Computed values

Formula	Space group	Theory	Remark	Enthalpy of formation [eV atom⁻¹]
Mo$_{3}$HfSe$_{2}$Te$_{6}$	P3m1, No. 156	LDA	doubtful: it includes the strain energy of another functional's geometry	-0.47